Simulation summary

## zinc-blende SiGe (F-43m), vacancy of Ge next to a vacancy of Si, an ordered alloy, in its lowest form at each charge
HSE06 hybrid DFT results
remark: the spin is unsure; a charge isn't stable at this strain; not checked against measurements
change in formation energy at -2% biaxial strain in the (001) plane in the most favourable orientation (charge -2, Fermi level at the valence band top): -709 meV

## diamond cubic Si (Fd-3m), vacancy of Si next to a vacancy of Si, in its lowest form at each charge
HSE06 hybrid DFT results
remark: the spin is unsure; a charge isn't stable at this strain
change in formation energy at -2% biaxial strain in the (001) plane in the most favourable orientation (charge -1, Fermi level at the valence band top): -873 meV